Computed values

wurtzite beryllia (P63mc, #186) by r²SCAN → median optical transition energy 15.29 eV
Ag2BeSe2SiTe2 (C2, #5) by LAK → median optical transition energy 4.924 eV, excess enthalpy over a mechanical mixture of I-4 BeAg2SiTe4 and I-4 BeAg2SiSe4 13.38 meV per atom
As6Be4NSbSi4 (P1, #1) by r²SCAN → median optical transition energy 4.605 eV, excess enthalpy over a mechanical mixture of C2 Be2Si2NAs3 and C2 Be2Si2SbAs3 74.44 meV per atom
platinum(IV) sulfide (P63mc, #186) by rev-vdW-DF2 → median optical transition energy 2.583 eV
indium gallium sulfide (InGaS3) (Cmc21, #36) by r2SCAN+D3(BJ) → median optical transition energy 6.216 eV
CsSr2BiO5 (Immm) by HSE12 → median optical transition energy 9.977 eV
Mg2GeO4 (I41/amd) by GGA-PBEsol → median optical transition energy 10.66 eV
cotunnite hafnium dioxide by r2SCANh → median optical transition energy 10.39 eV
barium dioxide (Pnma, #62) by r²SCAN → median optical transition energy 9.736 eV
cesium rubidium gold arsenide (CsRb2Au3As2) (C2/m, #12) by r2SCAN0 → median optical transition energy 4.793 eV
copper gallium aluminum sulfide (Cu2GaAlS4) (Fmm2, #42) by revM06 → median optical transition energy 9.261 eV
CaO2Sb2Se3Sr (Cm, #8) by HSE → median optical transition energy 3.220 eV
LaBiO2I2 (P4mm) by GW (G0W0@r2SCAN) → median optical transition energy 6.838 eV
beryllium copper tin sulfide (BeCu2SnS4) (C2, #5) by HSE → median optical transition energy 6.130 eV
Lu4S4Te3 (C2/m, #12) by GGA-PBEsol → median optical transition energy 3.988 eV
magnesium tin oxide (MgSn2O3) (C2/m, #12) by SCAN → median optical transition energy 5.035 eV
lithium copper chloride (LiCu3Cl4) (I-42m, #121) by r2SCAN0 → median optical transition energy 11.38 eV
HfLi4Na4O8Sn (P-1, #2) by mBEEF → median optical transition energy 9.325 eV
aluminum tantalum niobium oxide (Al2TaNbO8) (P2, #3) by r²SCAN → median optical transition energy 8.892 eV
SnSO (P213) by r²SCAN → median optical transition energy 4.528 eV, excess enthalpy over a mechanical mixture of Pa-3 SnO2 and Pa-3 SnS2 89.69 meV per atom
CuO2Rb5Te (P4/mmm, #123) by r²SCAN → median optical transition energy 5.787 eV
yttrium gallium aluminum nitride (YGa2AlN4) (Pmm2, #25) by SCAN0 → median optical transition energy 8.917 eV
wurtz-stannite Ag2CdS4Si by OFR2 → median optical transition energy 5.673 eV
H4K3NaS4 (P1, #1) by GGA-PBEsol → median optical transition energy 7.697 eV, excess enthalpy over a mechanical mixture of Pmc21 KHS and Pmc21 NaHS 4.716 meV per atom
Mg2AgGaS4 (Fmm2) by r²SCAN → median optical transition energy 7.049 eV
Y2Ag2ZrTiS8 (C2/m) by HSE → median optical transition energy 5.301 eV, excess enthalpy over a mechanical mixture of Imma YAgZrS4 and Imma YAgTiS4 3.740 meV per atom
indium gallium aluminum nitride (InGa2Al5N8) (C222, #21) by r²SCAN → median optical transition energy 8.460 eV
cesium rubidium lithium antimonide (CsRbLiSb) (P21/m, #11) by HSE → median optical transition energy 3.361 eV
aluminum indium gallium oxide (Al5InGa6O18) (P1, #1) by r²SCAN → median optical transition energy 11.18 eV, excess enthalpy over a mechanical mixture of P61 InGaO3 and P61 AlGaO3 9.371 meV per atom
bismuth tin oxide (Bi2SnO5) (Cmc21, #36) by GGA-PBEsol → median optical transition energy 6.078 eV
Al3Ba2H3RaSi3 (R3, #146) by HSE → median optical transition energy 3.567 eV, excess enthalpy over a mechanical mixture of P3m1 RaAlSiH and P3m1 BaAlSiH 1.930 meV per atom
AgGaP2SeS5 (P1) by rev-vdW-DF2 → median optical transition energy 4.774 eV, excess enthalpy over a mechanical mixture of C2 AgGaP2S6 and C2 AgGaP2Se6 1.030 meV per atom